1. Ba3CaRh2O9 (P-3m1): hybrid DFT (HSE06) density of states within about 0.4 eV of the Fermi level 0.174 states/eV per atom, spin polarisation near the Fermi level -100 %, largest spin moment on one atom 1.024 μB
2. Rh2In5 (C2/m): DFT-PBEsol density of states within about 0.4 eV of the Fermi level 0.338 states/eV per atom
3. Nb12PtSn3 (Pmmm), neutral V_Sn defect (site 1 of 2), 32-atom cell: DFT-PBEsol density of states within about 0.4 eV of the Fermi level 1.126 states/eV per atom
4. Cu3Sn (P63/mmc), Mn_Cu defect, 1 in 18: BEEF-vdW density of states within about 0.4 eV of the Fermi level 0.313 states/eV per atom, spin polarisation near the Fermi level -10.25 %, net spin moment of the cell 3.563 μB, largest spin moment on one atom 3.422 μB
5. V4SiSb2 (I4/mcm): DFT-PBEsol density of states within about 0.4 eV of the Fermi level 0.849 states/eV per atom
6. RuRhZnSn (F-43m), Ag_Zn defect, 1 in 8: DFT (r2SCAN) density of states within about 0.4 eV of the Fermi level 0.379 states/eV per atom
7. Hf2Pt12AlGa (I4/mmm): DFT (r2SCAN) density of states within about 0.4 eV of the Fermi level 0.465 states/eV per atom, energy of mixing from HfPt6Ga and HfPt6Al in the P4/mmm structure 0.597 meV/atom
8. Ti2TaSi6 (C222): r2SCAN+SOC density of states within about 0.4 eV of the Fermi level 0.293 states/eV per atom
9. PtNi5Al6 (Pmmm), neutral Pt-on-Al antisite (next to 6 Al, 6 Ni and 2 Pt), 24-atom cell: hybrid DFT (HSE06) density of states within about 0.4 eV of the Fermi level 0.329 states/eV per atom
10. Sr2Au2Sn (C2/m): SCAN+rVV10 density of states within about 0.4 eV of the Fermi level 0.308 states/eV per atom
11. Cu4ZnAl3 (Pmma): r2SCAN+SOC density of states within about 0.4 eV of the Fermi level 0.189 states/eV per atom
12. fluorite-type PtSn2, Sb_Pt defect, 1 in 8: DFT (LDA) (remark: doubtful) density of states within about 0.4 eV of the Fermi level 0.503 states/eV per atom
13. Sr2CuNi3Sb4 (C222), Co_Ni defect (5-fold site), 1 in 9: HISS density of states within about 0.4 eV of the Fermi level 0.366 states/eV per atom
14. TiNb3C2As2 (P3m1), Zr_Ti defect, 1 in 4: DFT-PBEsol density of states within about 0.4 eV of the Fermi level 0.310 states/eV per atom
15. 1T-tantalum(IV) sulfide, Mo_Ta defect, 1 in 9: r2SCAN+D3(BJ)-ATM+SOC (remark: doubtful: a reported test of magnetic order or of stability may not show what is said of it) density of states within about 0.4 eV of the Fermi level 0.348 states/eV per atom
16. HfTi5N6 (P4/mmm), neutral Ti_Hf defect, 48-atom cell: SOGGA density of states within about 0.4 eV of the Fermi level 0.420 states/eV per atom